Computed values

With r²SCAN, we obtain for F on O's site next to P on Si's site in HfSiO4 (I41/amd) (charge -4, C1 symmetry, local vibrational mode: the highest of 3, mainly a stretch of O-P, in a phonon gap) a share of the mode's kinetic energy (on an O 1.67 Å from the defect's P) of 0.35, a share of the mode's kinetic energy (on the defect's P) of 0.28, a share of the mode's kinetic energy (on a nearby O, the highest in share of 3 such) of 0.16, a share of the mode's kinetic energy (on a Si 2.13 Å from the defect's P) of 0.05, a share of the mode's kinetic energy (on a nearby O, the 2nd highest in share of 3 such) of 0.04 and a share of the mode's kinetic energy (on a nearby O, the 3rd highest in share of 3 such) of 0.02. Calculations on the Si-Ag pair (SiZn–AgZn) in wurtzite zinc(II) oxide (No. 186) (charge +1, C1 symmetry, local vibrational mode: the 5th highest of 5, in a phonon gap) with r²SCAN yield a share of the mode's kinetic energy (on the defect's Si) of 0.12, a share of the mode's kinetic energy (on an O 1.67 Å from the defect's Si, the higher in share of 2 such) of 0.10, a share of the mode's kinetic energy (on a nearby Zn) of 0.08, a share of the mode's kinetic energy (on an O 1.63 Å from the defect's Si) of 0.07, a share of the mode's kinetic energy (on an O 1.66 Å from the defect's Si) of 0.06 and a share of the mode's kinetic energy (on an O 1.67 Å from the defect's Si, the lower in share of 2 such) of 0.06. With r²SCAN, we obtain for O-site C (CO) in rutile stannic oxide (charge -1, C2v symmetry, local vibrational mode: the only one, mainly a stretch of Sn-C) a share of the mode's kinetic energy (on the defect's C) of 0.90, a share of the mode's kinetic energy (on a Sn 2.06 Å from the defect's C) of 0.02 and an angle of the motion from the c axis (for the defect's C) of 89 degrees. Calculations on the P-B pair (PN–BGa) in α-gallium(III) nitride (charge 0, Cs symmetry, local vibrational mode: the 4th highest of 7, mostly of atoms other than the defect's B, in a phonon gap) with r²SCAN yield a share of the mode's kinetic energy (on a P 1.96 Å from the defect's B) of 0.45, a share of the mode's kinetic energy (on an N 1.64 Å from the defect's B, the higher in share of 2 such) of 0.12, a share of the mode's kinetic energy (on an N 1.64 Å from the defect's B, the lower in share of 2 such) of 0.12, a share of the mode's kinetic energy (on the defect's B) of 0.09, a share of the mode's kinetic energy (on a nearby Ga, the higher in share of 2 such) of 0.07 and a share of the mode's kinetic energy (on an N 1.65 Å from the defect's B) of 0.05. With r²SCAN, we obtain for the Y-N pair (YHf–NO) in o-hafnium dioxide (No. 29) (charge +2, at a 3-fold site of O, C1 symmetry, local vibrational mode: the only one) a share of the mode's kinetic energy (on the defect's N) of 0.66, a share of the mode's kinetic energy (on an O 1.47 Å from the defect's N) of 0.19 and a share of the mode's kinetic energy (on an O 1.48 Å from the defect's N) of 0.13. With r²SCAN, we obtain for C on S's site next to a vacancy of W in 2H-WS2 (P63/mmc) (2H polytype, at the measured lattice, charge -2, C1 symmetry, local vibrational mode: the 2nd highest of 4) a share of the mode's kinetic energy (on the defect's C) of 0.81, a share of the mode's kinetic energy (on an S 1.79 Å from the defect's C) of 0.11, a share of the mode's kinetic energy (on an S 1.80 Å from the defect's C) of 0.07 and an angle of the motion from the c axis (for the defect's C) of 7 degrees. Calculations on the O-C pair (O$_{i}$–C$_{i}$) in 4H-silicon carbide (4H polytype, charge -1, Cs symmetry, local vibrational mode: the highest of 5 found about its light atoms, mainly a stretch of C-C) with r²SCAN yield a share of the mode's kinetic energy (on a C 1.41 Å from the defect's C) of 0.64, a share of the mode's kinetic energy (on the defect's C) of 0.33, a share of the mode's kinetic energy (on a nearby Si) of 0.02 and an angle of the motion from the c axis (for the defect's C) of 71 degrees. With r²SCAN, we obtain for C on O's site next to N on O's site in HfZrO4 (Pc) (polar orthorhombic phase, Hf and Zr in alternate (001) planes, charge +3, at a 4-fold site of O and a 3-fold site of O, C1 symmetry, local vibrational mode: the 3rd highest of 3) (remark: the structure may be metastable in r2SCAN; may lie within the host's longitudinal optical band) a share of the mode's kinetic energy (on an O 1.37 Å from the defect's C) of 0.45, a share of the mode's kinetic energy (on the defect's N) of 0.38 and a share of the mode's kinetic energy (on the defect's C) of 0.07. Calculations on the F-N pair (F$_{i}$–N$_{Ge}$) in alpha-germanium (at the measured lattice, charge 0, C1 but nearly Cs symmetry, local vibrational mode: the 3rd highest of 4) with r²SCAN (remark: the structure may be metastable in r2SCAN) yield a share of the mode's kinetic energy (on the defect's N) of 0.85, a share of the mode's kinetic energy (on the defect's F) of 0.06, a share of the mode's kinetic energy (on a Ge 1.96 Å from the defect's N) of 0.04 and an angle of the motion from a ⟨111⟩ direction (for the defect's N) of 21 degrees. With r²SCAN, we obtain for O on Se's site next to P on Se's site in 2H-WSe2 (P63/mmc) (2H polytype, at the measured lattice, charge 0, C1 symmetry, local vibrational mode: the highest of 7) a share of the mode's kinetic energy (on the defect's O) of 0.94 and an angle of the motion from the c axis (for the defect's O) of 7 degrees. Calculations on the vacancy-O pair (VAl–OAs) in zinc-blende aluminum arsenide (No. 216) (charge 0, C3v symmetry, local vibrational mode: the 5th highest of 5, 2-fold degenerate, in a phonon gap) with r²SCAN (remark: the ground state's spin is unsure) yield a share of the mode's kinetic energy (on an Al 1.92 Å from the defect's O, the highest in share of 3 such) of 0.15, a share of the mode's kinetic energy (on an Al 1.92 Å from the defect's O, the 2nd highest in share of 3 such) of 0.15, a share of the mode's kinetic energy (on an Al 1.92 Å from the defect's O, the 3rd highest in share of 3 such) of 0.15, a share of the mode's kinetic energy (on the defect's O) of 0.12, a share of the mode's kinetic energy (on a nearby As, the highest in share of 3 such) of 0.05 and a share of the mode's kinetic energy (on a nearby As, the 2nd highest in share of 3 such) of 0.05. Calculations on the H-H pair (H$_{i}$–H$_{i}$) in α-stannous oxide (charge 0, C4v symmetry, local vibrational mode: the 3rd highest of 3, mainly a rattling of the whole H2 molecule, 2-fold degenerate) with r²SCAN yield a share of the mode's kinetic energy (on one of the defect's two H) of 0.60, a share of the mode's kinetic energy (on the other of the defect's two H) of 0.17, a share of the mode's kinetic energy (on a nearby O, the highest in share of 4 such) of 0.05, a share of the mode's kinetic energy (on a nearby O, the 2nd highest in share of 4 such) of 0.05, a share of the mode's kinetic energy (on a nearby O, the 3rd highest in share of 4 such) of 0.05 and a share of the mode's kinetic energy (on a nearby O, the 4th highest in share of 4 such) of 0.05. With r²SCAN, we obtain for O at an interstitial site (O$_{i}$) in zinc-blende indium(III) phosphide (No. 216) (charge 0, C1 but nearly Cs symmetry, local vibrational mode: the 5th highest of 5 found about its light atoms, in a phonon gap) (remark: the defect has a further local mode, which wasn't calculated) a share of the mode's kinetic energy (on the defect's O) of 0.44, a share of the mode's kinetic energy (on a P 1.58 Å from the defect's O) of 0.23, a share of the mode's kinetic energy (on a nearby In, the higher in share of 2 such) of 0.12, a share of the mode's kinetic energy (on a nearby In, the lower in share of 2 such) of 0.11, a share of the mode's kinetic energy (on an In 2.06 Å from the defect's O) of 0.02 and an angle of the motion from a ⟨100⟩ direction (for the defect's O) of 20 degrees. Calculations on the Ti-O pair (TiMo–OS) in 2H-molybdenum(IV) sulfide (No. 194) (2H polytype, at the measured lattice, charge 0, Cs symmetry, local vibrational mode: the 4th highest of 4, mostly of atoms other than the defect's O, in a phonon gap) with r²SCAN yield a share of the mode's kinetic energy (on a nearby S, the highest in share of 3 such) of 0.19, a share of the mode's kinetic energy (on a Mo 2.04 Å from the defect's O, the higher in share of 2 such) of 0.15, a share of the mode's kinetic energy (on a Mo 2.04 Å from the defect's O, the lower in share of 2 such) of 0.14, a share of the mode's kinetic energy (on a Ti 1.99 Å from the defect's O) of 0.10, a share of the mode's kinetic energy (on a nearby S, the 2nd highest in share of 3 such) of 0.08 and a share of the mode's kinetic energy (on a nearby S, the 3rd highest in share of 3 such) of 0.07.